Simulation summary

[r2SCAN+rVV10 shifted to the HSE06 gap] Ac2TlNaTe4 (P2/m): refractive index n for 589 nm light polarised almost normal to the a–b plane = 2.88, n_b(589 nm) = 3.01, refractive index at 589 nm for light polarized at 3° to a = 3.01
[r2SCAN+U shifted to the HSE06 gap] Mn2Ba3Ge4O14 (C2): 589 nm index of refraction with vibration direction approximately normal to (100) = 1.83, n_b(589 nm) = 1.85, refractive index at 589 nm at 4° to the c axis = 1.93
[r2SCAN shifted to the HSE06 gap + spin-orbit coupling] YTl3I6 (C2): refractive index at 589 nm at 36° to the c axis = 2.31, refractive index at 589 nm for light polarized at 13° to a = 2.43, n_b(589 nm) = 2.46
[r2SCAN+rVV10 shifted to the HSE06 gap] CuTl3Cs3Br8 (C2/m): 589 nm index of refraction with vibration direction approximately normal to (100) = 1.81, refractive index at 589 nm at 4° to the c axis = 1.95, n_b(589 nm) = 1.95
[r2SCAN shifted to the HSE06 gap] Ba3Al2H6P6O18 (R-3): refractive index at 589 nm (E ⊥ c) = 1.66, refractive index at 589 nm for light polarized along c = 1.65
[r2SCAN+rVV10 shifted to the HSE06 gap] PdNa2Te2 (Cmc2_1): index of refraction along a at a wavelength of 589 nm = 4.47, n_b(589 nm) = 3.14, refractive index at 589 nm for light polarized along c = 3.57
[r2SCAN+rVV10 shifted to the HSE06 gap] Sn2GeSe3 (P3m1): refractive index at 589 nm (E ⊥ c) = 5.36, refractive index at 589 nm for light polarized along c = 5.70
[r2SCAN shifted to the HSE06 gap] TlZn(SO4)Cl (P21/c): n_b(589 nm) = 1.77, refractive index n for 589 nm light polarised almost normal to the a–b plane = 1.78, refractive index at 589 nm for light polarized at 9° to a = 1.81
[r2SCAN shifted to the HSE06 gap] Rh4Ta3LiSb4 (I-42m): refractive index at 589 nm (E ⊥ c) = 4.82, refractive index at 589 nm for light polarized along c = 4.78
[r2SCAN+rVV10 shifted to the HSE06 gap] UHgTl2S4 (P2/m): refractive index at 589 nm at 24° to the c axis = 2.87, refractive index at 589 nm for light polarized at 24° to a = 3.47, n_b(589 nm) = 3.49
[r2SCAN+U shifted to the HSE06 gap] Y4NiMn3O12 (P-1): index of refraction at 37° to the b-axis for a wavelength of 589 nm = 2.55, refractive index at 589 nm for light polarized at 39° to a = 2.68, refractive index at 589 nm at 12° to the c axis = 3.06
[r2SCAN shifted to the HSE06 gap] InAsO3 (R3m): refractive index at 589 nm (E ⊥ c) = 1.90, refractive index at 589 nm for light polarized along c = 1.88